Calculated properties

Hf2ZrSiO8 (space group I-4) | GGA-PBEsol | energy of mixing from HfSiO4 and HfZrO4 in the I41/a structure -0.096 meV/atom